Calculated properties

* In5B2N7 in R3m: LDA (remark: doubtful: the gap is so narrow that the bands may be crossed or inverted) calculated bandgap 0.13 eV
* AlCu2Ag in R-3m: EAM (force field) (remark: without LO-TO splitting) top zone-centre optical mode 266 cm-1
* In8CdAu in C222: PBEsol a-axis length 6.545 Å, b-axis length 11.74 Å, lattice constant c 6.449 Å, crystallographic density Dx 8.227 g/cm^3, mean distance to the closest neighbouring atom 2.840 Å
* cubic TlBr in Pm-3m: optB88-vdW (remark: without LO-TO splitting) top zone-centre optical mode 49 cm-1 [lab value: zone-centre TO phonon 43 cm⁻¹ (infrared reflectivity oscillator fit)]
* Zn2STe in P3m1: PET-OMAD-S (machine-learned potential) isotropic shear modulus μ (Hill approximation) 26.29 GPa, isotropic Young's modulus in the Voigt–Reuss–Hill (VRH) scheme 68.67 GPa, second-order elastic constant C11 98.92 GPa, second-order elastic constant C12 43.84 GPa, second-order elastic constant C13 31.81 GPa, second-order elastic constant C33 118.7 GPa
* Al2GaInO6 in R3, ε_biax = -3.6% in the (0001) plane, all other strains zero: HSE06@PBE calculated direct gap Eg,dir 5.311 eV
* HfTa in Pm-3m: PBE cell volume per atom 20.0 A^3/atom
* MoTi2NbS8 in P-6m2: optB88-vdW density of states within about 0.4 eV of the Fermi energy 0.382 states/eV per atom
* Zr3Ge3N8 in C2, +0.5% biaxial strain in the (100) plane: PBEsol CBM effective mass 0.60 m_0
* Ti4AlSi3 in Pm, -1.6% biaxial strain in the (010) plane: r2SCAN density of states within about 0.2 eV of the Fermi energy 0.502 states/eV per atom, E_strain 6.928 meV per atom, average in-plane stress (σxx + σyy)/2 (tensile > 0) -4.413 GPa
* Ti3MoSi3Ge in Pmm2: r2SCAN density of states within about 0.2 eV of the Fermi energy 0.540 states/eV per atom
* MgTe in P63mc, at a pressure of 3 GPa: HSE06@PBE calculated direct gap Eg,dir 3.476 eV [lab value: MgTe (zincblende, F-43m) at ambient pressure: band gap 3.4 eV (direct, low temperature)]
* AgZn2GaO4 in P2/m: PBEsol cell volume per atom 11.3 A^3/atom
* CoGeVO4 in Pnma: PBE+U magnetization M 0.00 μB/atom
* CoFe4 in Fmmm, +2% [010] uniaxial strain: LDA magnetization M 2.39 μB/atom
* MoW3S8 in Pmm2, biaxially strained by -1% in the (010) plane: PBE+D3(BJ) a-axis length 3.121 Å, b-axis length 12.16 Å, lattice constant c 5.406 Å, crystallographic density Dx 7.318 g/cm^3, mean distance to the closest neighbouring atom 2.398 Å, d_min(W–first shell) 2.394 Å